Computed values

Compound & Symmetry & Functional & net magnetic moment μ [μ_B/atom] \\
\hline
PbCu4Co6Mn2O16 & C2/m & r²SCAN+U & 0.0 \\